Computed values

DFT-PBEsol run on Ag3AsS4 (Pmn21) (remark: without LO-TO splitting) finished: highest optical phonon frequency at Γ = 372 cm^-1